Computed values

| Crystal | Space group | Theory | Electron drift mobility μ computed using AMSET at a carrier density of 10¹⁹ cm⁻³ and 600 K [cm² V⁻¹ s⁻¹] |
|---|---|---|---|
| InGeSe | R-3m | AMSET without the carriers' screening of phonons (r2SCAN's bands fitted to HSE06's, with spin-orbit coupling) | 410 |